Task: estimate the r²SCAN + Boltzmann transport result for a (110)-oriented CsCl-type NiAl surface with extra NiAl lattice sites filled at random to a coverage of 0.25 monolayer (averaged over 2 configurations, surface cell area 93 Å²) (remark: this method missed its lab check on pure metals).
Answer: 1 - p (0 for a specular surface) 0.655, current-direction-averaged slope of film resistivity versus inverse thickness per surface, thick-film limit 9.07 μΩ cm nm, surface-scattering contribution to the resistivity–thickness product per surface, thick-film limit, current along [001] 6.99 μΩ cm nm and surface-scattering contribution to the resistivity–thickness product per surface, thick-film limit, current along [1-10] 11.15 μΩ cm nm